[r²SCAN+rVV10] clean amorphous HfO2, (dimethylamino)trimethylsilane adsorbed, 1.19 nm² periodic slab model (remark: one patch of a glass that a learned potential made): change in surface dipole moment per simulation cell upon adsorption (positive when its positive end faces outward) = 0.54 e Å, ZPE correction to the adsorption energy = 0.09 eV, ΔS_ads (harmonic, 250 °C, 1 bar) = -209 J/(mol K)
[rev-vdW-DF2] clean W(110), ordered monolayer of the phosphonic acid C4H11O3P (R-PO(OH)2 → RPO3H* + ½ H2, R = butyl), 4.72 molecules/nm², 1 per cell: number of tail bonds in the gauche conformation = 0 per cell, average number of bonds formed with the substrate = 3 per molecule, mean O_ads–W_surf bond length = 2.27 angstrom
[r²SCAN] a-In-Ga-O (cation ratio In:Ga = 1:2), O atom (bonded to 2 In and 2 Ga; 3.08 Å from the defect) at an O vacancy (charge 0; the missing O was bonded to 2 In and 1 Ga; nearest metals Ga at 1.6 Å, In at 1.9 Å, In at 2.4 Å, Ga at 3.0 Å and Ga at 3.4 Å) (remark: not checked against measurements; a learned potential made the glass; with the core hole its sign may differ): O 1s binding energy shift in the initial-state approximation, relative to the O mean in the pristine film = 0.59 eV, change in the atom's initial-state O 1s binding energy on introducing the defect = 0.11 eV
[r²SCAN+rVV10] β-Si3N4(0001) functionalized with NH2 at 6.0/nm² and NH at 6.0/nm², band of the rock of NH2 bonded to Si (mixed with the rock of CH2 bonded to C and N; rock of CH3 bonded to C; the 3rd highest in wavenumber of 3 such; one mode per cell) at the reacting site after the step N-H* + Hf(NEtMe)4 → N-Hf(NEtMe)3* + HNEtMe, slab model with a cell area of 1.5 nm² (remark: such values missed their lab check in r2SCAN+rVV10; the product may have lower forms): ν̃_harm = 796 1/cm
[RPBE//rev-vdW-DF2] Mo(110): cyclo[C(CHCH2)CHCHCHCHCH]* → cyclo[C(CHCH)CHCHCHCHCH]* + H* (remark: not checked against measurements): ΔE of reaction with adsorbates at infinite separation = -0.22 eV
[r²SCAN on r²SCAN+rVV10 geometries] OCH3-terminated α-cristobalite SiO2(101) (4.9 OCH3/nm²), surface O atom (bonded to C and Si; 1.3 Å below the surface's top heavy atom; one of 4 alike): Q_Bader of O (ground state) = -1.40 e, Bader atomic charge q(O) in the core-hole final state, hole charge counted = -0.78 e
[HSE] wurtzite AlN (space group P63mc), Sr on Al's site, in its lowest form at each charge (remark: not checked against measurements): lowest of the three principal elastic dipole components, charge -1, Fermi level pinned to the VBM (positive = lattice dilation) = 14.0 eV, intermediate principal double-force moment of the defect (elastic dipole, positive = expansive), charge -1, Fermi level at the top of the valence band = 27.4 eV, P_1 in the -1 charge state for E_F = E_v (elastic dipole principal values ordered P_1 ≥ P_2 ≥ P_3, positive for dilatation of the crystal) = 27.4 eV
[transition-state theory on ωB97M(2)//ωB97M-V] gas-phase reaction Co(acac)3 + H2O → Co(OH)(acac)2 + Hacac, acac: acetylacetonato (remark: not checked against measurements; the saddle lies below the separated products; a ground state's spin is unsure; the products need a change of spin; the barrier from the reactants' complex may be much higher): lg(k′/s⁻¹) at 200 °C and 100 Pa coreactant partial pressure, pseudo-first-order = -10.2, lg(k′/s⁻¹) at 300 °C and 100 Pa coreactant partial pressure, pseudo-first-order = -7.9, lg(k′/s⁻¹) at 400 °C and 100 Pa coreactant partial pressure, pseudo-first-order = -6.3
[HSE06//r²SCAN+rVV10] 4H-SiC(0001), with one H on each top Si atom, after replacing 12.2 H per nm² by F, removal of one surface atom as SiF(g), in-plane supercell area: 0.98 nm2 (remark: not checked against measurements; a rebuilt layer, which a real surface needn't reach; an upper bound; on the hexagonally stacked one of this polytype's two terraces): ΔE_removal at the most favorable site found, with any ligands drawn from the surface = 9.46 eV
[rev-vdW-DF2] the reaction Co(acac)3(g) + 1/2 Si2H6(g) → CoSi(s) + 9/4 CH3CHCHC(CH3)O(g) + 15/4 CO(g) + 3 H2(g), acac: acetylacetonate (remark: this method missed its lab check, putting depositions too far uphill): reaction energy from total electronic energies = 5.05 eV, free energy of reaction, ΔG_r, at 200 °C and a partial pressure of 1 bar for each gas = -1.24 eV, free energy of reaction, ΔG_r, at 300 °C and a partial pressure of 1 bar for each gas = -2.38 eV, free energy of reaction, ΔG_r, at 400 °C and a partial pressure of 1 bar for each gas = -3.53 eV
[HSE06-D3//r²SCAN+rVV10] HCl over hydroxylated h-La2O3(0001) (hexagonal, 10.0 OH per nm²), 0.83 intact molecules per nm² (remark: not checked against measurements; one of several forms of this termination; the surface is metastable, as it has a lower form; at best metastable, as a reacted form is lower in r2SCAN+rVV10): adsorption energy, negative when adsorption is favourable = -0.22 eV
[LAK on r²SCAN geometries] amorphous oxide with a metal composition of In:Ga:Zn = 1:2:1, O vacancy (charge +1; the missing O was bonded to 1 In, 2 Ga and 1 Zn; nearest metals Ga at 1.8 Å, In at 2.4 Å, Ga at 2.4 Å, Zn at 2.4 Å and Ga at 3.5 Å) (remark: not checked against measurements; a learned potential made the glass; this form is never the stable one in HSE06): root-mean-square width of the entire electron spin resonance spectrum arising from indium, gallium and hydrogen hyperfine interactions = 86.9 mT, standard deviation σ of the entire In, Ga and H hyperfine pattern in ESR after removing the nucleus with the largest contribution = 9.4 mT, PR_spin (fraction of cell, ≈170 atoms) = 0.034